Calculated properties

* SiHCl2 on iPr-amd-precovered Co/Si-terminated CoSi(100) (1.3 iPr-amd/nm²), 1.56 nm² cell, iPr-amd: N,N'-diisopropylacetamidinate: RPBE//rev-vdW-DF2 (remark: the same calculation in rev-vdW-DF2 missed its lab check on clean surfaces) energy of formation from HCl(g), SiH4(g) and H2(g) -1.85 eV
* Ga on Si's site near the interface of Si3N4 on the polar faces of GaN, 5.0 Å into the amorphous Si3N4 from interface 2, the N face, (000-1), of GaN against Si3N4, at a site bonded to 4 N: HSE (remark: one site in one model) total spin magnetisation in charge state 0 1 μ_B, length of the shortest bond formed by the Ga atom, with N, charge state 0 1.896 Å, q_IAO(Ga), charge state 0 0.93 e, Hirshfeld spin moment of the N atom carrying the most spin, charge state 0 0.54 μ_B
* α-quartz SiO2 (P3221), vacancy of O next to a vacancy of O, net spin 1 μB at charge +1 and 0 μB at charge 0, in a metastable form at charge 0: r²SCAN (remark: one charge is never the lowest (negative U); such values missed their lab check) full width at half maximum of the emission band at 0 K for electron capture at charge +1 0.62 eV, PL band width W(0 K) for hole capture by the 0 state 0.65 eV
* a-In–Ga–Zn–O with cation ratio In:Ga:Zn = 3:2:1, O atom (bonded to 1 In, 2 Ga and 1 Zn; 3.80 Å from the defect) at interstitial H (charge +1; as a hydroxyl; nearest metals Ga at 2.2 Å, Ga at 2.4 Å, Zn at 2.5 Å, In at 3.0 Å and In at 3.0 Å): r²SCAN (remark: not checked against measurements; a learned potential made the glass; without the cell's charged background, about 0.2 eV higher per unit of positive charge; with the core hole its sign may differ) initial-state oxygen 1s core-electron binding energy minus its mean value in the film without defects 0.43 eV, initial-state oxygen 1s core-electron binding energy minus that of the same atom without the defect 0.03 eV
* a free-standing (001) film of 6 cation layers cut from monoclinic (P21/c) ZrO2, 2×1 cell, bare, doped with 1 Y for Zr and 1 interstitial H per 54 Å² cell, dopants in the second cation layer: LDA on r2SCAN+rVV10 geometries (remark: the same calculation in r2SCAN+rVV10 missed its lab check) Y segregation energy relative to the slab centre (negative if favourable) -0.642 eV per Y
* amorphous InGaZnO4, In atom (with a share of the trapped electrons; neighbours O at 2.10, 2.28 and 2.30 Å; nearest metal Zn at 2.63 Å; 2.08 Å from the defect) at an O vacancy holding one H (charge -1; as H on metal; the missing O was bonded to 2 In and 2 Zn; nearest metals Zn at 1.8 Å, Zn at 2.0 Å, In at 2.1 Å, In at 2.6 Å and Zn at 3.8 Å): HSE06 on r2SCAN geometries (remark: such values missed their lab check, which had only other elements; a learned potential made the glass; it may ionize in a larger cell; metals trap two of the electrons, and in HSE06 such forms are almost never as stable as charge +1) indium-115 quadrupolar coupling C_Q -478 MHz, asymmetry η_Q of the quadrupole coupling tensor 0.22
* Ru(CO)4 adsorbed on Ru(0001) with an O precoverage of 5.9 nm⁻², cell cross-section 1.02 nm^2: r2SCAN+rVV10//rev-vdW-DF2 (remark: the same calculation in rev-vdW-DF2 missed its lab check on clean surfaces; a ligand is bound by another atom than usual; an adsorbed state may be short-lived; it may split as it lands) ΔE_ads relative to the clean surface (positive = weaker adsorption) 1.30 eV
* P on W's site in amorphous Ru46W28N26, mean over sites: r²SCAN (remark: a learned potential made the glass) net Bader charge of P 1.05 e, Bader volume of P 9.9 Å³, magnetic moment of P 0 μ_B, distance from P to its nearest neighbor 1.71 Å
* hydroxylated monoclinic HfO2 (-111) facet with 2.3 terminal OH and 2.3 μ-OH groups per nm², C atom (in C2H6ClSi; bonded to 3 H and Si; one of 2 alike) of reacted SiMe2Cl2 (split into C2H6ClSi (on Hf and O) and Cl (on Hf)), coverage 0.76 × 10¹⁴ cm⁻²: HSE06 ΔSCF on r2SCAN+rVV10 geometries (remark: not checked against measurements; other products may be lower) core-level C 1s binding-energy shift (relative to C bonded to 3 H and Si in gaseous SiMe2Cl2) -1.34 eV
* 4H-polytype SiC(000-1) with a single H on each top C atom, after it has adsorbed 1.0 O per nm², reaction 1/2 O2(g) → O(surface), 0.98 nm^2 surface supercell: HSE06//r2SCAN+rVV10 (remark: r2SCAN+rVV10 missed its lab check on metals; a rebuilt layer, which a real surface needn't reach; on the hexagonally stacked one of this polytype's two terraces) cumulative average reaction energy up to this coverage, starting from zero -1.56 eV
* the reaction SiHCl* → SiH* + Cl* on Ni/Si-terminated NiSi(010) (axes b < a < c): rev-vdW-DF2 (remark: not checked against measurements) ΔE of reaction with adsorbates at infinite separation -0.18 eV
* the reaction CHCHC* → CHC* + CH* on Ru/Si-terminated CsCl-type RuSi(110) precovered with 14.4 Si per nm², 0.97 nm² cell: r2SCAN+rVV10//rev-vdW-DF2 (remark: the same calculation in rev-vdW-DF2 missed its lab check on clean surfaces' barriers; the surface itself rearranges; an adsorbed state may be short-lived; the barrier may be far too high, as the path may not begin at the reactant's lowest pose; the products may have a lower form, or attract) reverse reaction barrier with respect to separately adsorbed products 2.08 eV
* Cu (Fm-3m), ordered alloy with Cr on 1 of 16 Cu sites, neutral Cu15Cr cell of symmetry Im-3m: RPBE average lattice parameter a referred to the host unit cell 3.694 Å
* zinc-blende InP (F-43m), interstitial P, charge -1, C2 symmetry, local vibrational mode: the 3rd highest of 4 found about its light atoms, in a phonon gap: r²SCAN (remark: may depend on the cell's size and k-points) angle between ⟨111⟩ and the displacement of the defect P atom 6 deg
* amorphous Ga-Zn oxide (Ga:Zn = 5:1), O atom (bonded to 3 Ga; 2.90 Å from the defect) at an O vacancy with one H 3.9 Å away (charge -1; as H on metal; the missing O was bonded to 2 Ga and 2 Zn; the metals nearest to the vacant site are Ga at 1.4 Å, Ga at 1.7 Å, Ga at 2.1 Å, Ga at 3.0 Å and Ga at 3.6 Å): r²SCAN (remark: such values missed their lab check; a learned potential made the glass; metals trap two of the electrons) ¹⁷O C_Q 6.54 MHz, asymmetry η_Q of the quadrupole coupling tensor 0.05
* gaseous Ta(CF3)F4, name: tetrafluoro(trifluoromethyl)tantalum: binary-encounter-Bethe (BEB) theory on G0W0 levels//ωB97X-D3(BJ) (remark: not checked against measurements) electron-impact TICS at 200 eV 12.2 Å², electron-impact TICS at 500 eV 8.18 Å², electron-impact TICS at 1000 eV 5.24 Å²